amorphous-phase InGaZnO4, Zn atom (bonded to 3 O; to 4 O without the defect; 2.65 Å from the defect) at an O vacancy (charge 0; the missing O was bonded to 1 In, 1 Ga and 1 Zn; nearest metals In at 1.6 Å, Ga at 1.6 Å, Zn at 2.7 Å, Zn at 3.1 Å and Ga at 3.4 Å) by HSE06 on r²SCAN geometries (remark: such values missed their lab check; a learned potential made the glass) → C_Q(⁶⁷Zn) 42.2 MHz